Calculated properties

SiC (P63mc), Ga on Si's site at the stacking fault (4,1) on (0001), 4H polytype, Zhdanov numbers counted towards the Si face, charge -1 / HSE06 on r2SCAN geometries (VASP) (remark: not checked against measurements; uncertain by about 0.005 eV from the potential step across the fault) / segregation energy (on the site nearest the fault plane, negative if bound, from the bulk's hexagonal site, from the side of the polar fault on which the guest's energy is lower) 0.017 eV / segregation energy (on the lowest site near the fault, negative if bound, from the bulk's hexagonal site, from the side of the polar fault on which the guest's energy is lower) -0.067 eV
Zn substituting for one Co atom at a depth of 0.1 Å in Co/Si-terminated CoSi(100) / r2SCAN+rVV10 on rescaled rev-vdW-DF2 geometries (remark: the same calculation in rev-vdW-DF2 missed its lab check on pure metals; the slab may have a lower magnetic state) / segregation energy ΔE_seg referenced to a like site 4.3 Å beneath the surface (negative values favour this site) -1.64 eV
elemental ruthenium (P6_3/mmc), arsenic on the ruthenium sublattice at the γus configuration for (10-10) slip by 1/3[-12-10] / PBEsol on r2SCAN geometries (remark: not checked against measurements) / E_seg at the site nearest the fault plane, negative for binding -0.666 eV / segregation energy at the lowest-energy site near the fault (negative = bound) -0.852 eV
Cu (Fm-3m), Ag on Cu's site at the extrinsic stacking fault on (111) / r2SCAN (remark: not checked against measurements) / E_seg at the site nearest the fault plane, negative for binding -0.008 eV / segregation energy at the lowest-energy site near the fault (negative = bound) -0.011 eV
elemental silicon (Fd-3m), Bi_Si at the ESF on the (111) plane, charge state +1 / HSE06 on r2SCAN geometries (VASP) (remark: not checked against measurements) / E_seg at the site nearest the fault plane, negative for binding 0.007 eV / segregation energy at the lowest-energy site near the fault (negative = bound) -0.065 eV
GaN (P63mc), Te on N's site at the inversion domain boundary of the type IDB* on (10-10), charge +1 / PBEsol on r2SCAN geometries (remark: not checked against measurements) / E_seg at the site nearest the fault plane, negative for binding 0.088 eV / segregation energy at the lowest-energy site near the fault (negative = bound) -0.096 eV
iridium (Fm-3m), Ir-site Pd at the (111) ISF / r2SCAN (remark: not checked against measurements) / E_seg at the site nearest the fault plane, negative for binding -0.143 eV